[ωB97X-D3(BJ)] the transition state of the gas-phase abstraction VCl4 + H → VCl3 + HCl, triplet path: d(V–Cl) of the breaking bond = 2.13 Å, breaking-bond V-Cl MBO = 1.12, bond-forming H···Cl distance = 2.11 Å, Mayer bond order of the developing hydrogen–chlorine bond = 0.12
[ωB97X-D3(BJ)] VCl₃···SiH₃Cl product complex formed by gas-phase abstraction from VCl₄ by SiH₃, triplet: vanadium–chlorine distance for the bond that the reaction cleaves = 2.42 Å, bond order (Mayer) of the V–Cl bond broken on going from reactants to products = 0.46, Si–Cl distance (bond formed in the reaction) = 2.12 Å, MBO of the Si–Cl bond that forms in the reaction = 0.89
[ωB97X-D3(BJ)] gaseous VCl4⁺, singlet, cation of: vanadium tetrachloride: V(center)–Cl(ligand) distance = 2.043 Å, smallest angle subtended at vanadium by two bonded chlorine atoms = 109 degrees, widest Cl–V–Cl angle = 110 degrees